Simulation summary

crystal, space group, theory, calculated bandgap energy [eV]
HfTiMnPd, P4mm, DFT (LDA), 0.00